crystal & symmetry & system & method & remark & activation energy for interstitial diffusion at equilibrium under Ta-rich conditions, referenced to the most stable site [eV] & activation energy for interstitial diffusion at equilibrium under C-rich conditions, referenced to the most stable site [eV] \\
\hline
Ta2C & P-3m1 & dissolved Nb, rich limits set by the pure elements or spontaneous vacancies, ignoring other compounds & r²SCAN & not checked against measurements; a lower, disordered structure isn't counted; this route is in doubt & 11.00 & 12.10 \\